DFT results

BaHfSb₂O₈ (space group P-3m1) by GGA-PBEsol (remark: without LO-TO splitting) -> highest optical phonon frequency at Γ 926 1/cm
Al₃In₂N₂Sb₃ (space group Cm) by r2SCAN+D3(BJ) -> electronic DOS in a window of about ±0.2 eV centered on the Fermi energy 0.094 states/eV per atom
Tl₃NbO₄ (space group I-42m) by LDA -> minimum optical phonon frequency ω_min at the Γ point (imaginary modes negative) -75.98 1/cm
Ti2Co4AgIr (space group P4/mmm) by r2SCAN+rVV10 (remark: doubtful: it includes the strain energy of another functional's geometry) -> heat of formation -0.11 eV/atom
InGa₄As₅ (space group Cm) by MACE-MPA-0 (machine-learned potential) -> Debye temperature from elastic wave velocities 265.4 K
Pb6SiO8 (space group F-43m), on the lattice of Sn6SiO8 by HSE06 -> average distance from each atom to its closest neighbor 1.985 Å, average distance from the Pb site to its 2 nearest neighbors 2.160 Å
Sc₈AlInBi₂N₄ (space group Imm2), +2% (001) biaxial strain by GGA-PBEsol -> computed energy band gap 0.00 eV
RuCo3NiAg3 (space group P1), P1 order with 53% unlike pairs by MACE-MPA-0 (machine-learned potential) -> total energy with respect to the P1 configuration with 40% unlike-atom pairs 3.552 meV atom⁻¹
MnNiSeS₃ (space group Cm) by rev-vdW-DF2 -> total magnetic moment per atom 0.39 Bohr magnetons per atom
ZrTaRu₂ (space group P4/mmm), +2.4% uniaxial strain parallel to [100] by LDA -> electronic DOS in a window of about ±0.2 eV centered on the Fermi energy 0.893 states/eV per atom, average electron speed at the Fermi level 3.076 10⁵ m/s, uniaxial stress (+ tensile, − compressive) 2.357 GPa
PdIrSi2 (space group P4mm) by LDA -> minimum optical phonon frequency ω_min at the Γ point (imaginary modes negative) 125.3 1/cm
Zn₈S₅Se₂Te (space group P3m1) by LDA (remark: doubtful: the gap is so narrow that the bands may be crossed or inverted) -> computed energy band gap 0.03 eV
KB₆ (space group Pm-3m) by r²SCAN -> volume 10.7 A^3/atom
Rb₄KNaLi₂Te₄ (space group I-42m) by TPSSh -> volume 37.8 A^3/atom
Y4PtGa3 (space group Imm2) by PET-MAD-S 1.6 (machine-learned potential) -> minimum optical phonon frequency ω_min at the Γ point (imaginary modes negative) 45.48 1/cm
Ag₂GeS₃ (space group Cc) by GGA-PBEsol -> energy relative to the Imm2 ordering -15.64 meV atom⁻¹
CuTePSe (space group R3m) by PET-MAD-S 1.6 (machine-learned potential) -> volume 24.3 A^3/atom
K₂BiRuO₆ (space group Fm-3m), using the K₂NbRuO₆ cell parameters by GGA-PBEsol -> electronic DOS in a window of about ±0.2 eV centered on the Fermi energy 0.326 states/eV per atom, spin polarization near the Fermi level 65.78 %, G_VRH 105.7 GPa, E_Hill 270.0 GPa, elastic tensor component C11 464.0 GPa, elastic tensor component C12 71.54 GPa
Zn₄SeTe₃ (space group Cmmm) by GGA-PBEsol -> computed energy band gap 0.00 eV
Mg₂Pt₂Ga₃ (space group C2/m) by vdW-DF-C09 (remark: doubtful: it includes the strain energy of another functional's geometry) -> heat of formation -0.63 eV/atom
LiBiO₃ (space group R3c) by LDA -> computed minimum direct energy gap 0.915 eV [lab value: LiBiO3 (Pccn): optical gap = 1.8 eV (diffuse reflectance)]
3R-Ta₂CS₂ (space group R-3m), (0001)-plane biaxial strain: +3%, cell clamped out of plane by HISS -> electronic DOS in a window of about ±0.2 eV centered on the Fermi energy 0.227 states/eV per atom
RbTlAg₂Te₂ (space group Pmma), ordered P2/m structure with 50% unlike-atom pairs by r²SCAN (remark: doubtful: a label or description may not fit the structure that was computed) -> computed energy band gap 0.80 eV
BaSiOSe₂ (space group P2₁2₁2₁) by HSE06 -> Debye temperature from elastic wave velocities 210.4 K